We ran DFT-PBE on Al2 Co1 Cu1 [R3m] ((101̄0) biaxial strain, ε = +2%) and found that its net magnetic moment μ is 0.3 Bohr magnetons per atom.
When Ge3Si [P-6m2] (+3% uniaxial strain along [0001]) is calculated with HSEsol, the theoretical band gap Eg is 0.6 eV.
We ran rSCAN on Ti3Si5C8 [P-4] (on the lattice of Zr3Si5C8) and found that its theoretical min. direct gap is 1.417 eV.
We ran PBE+D3(BJ) on ordered InSe₀.₇₅S₀.₂₅ [P3m1] ((0001) biaxial strain, ε = -1.2%) and found that its lattice strain Δd/d0 of the (0001) planes is 0.910 %.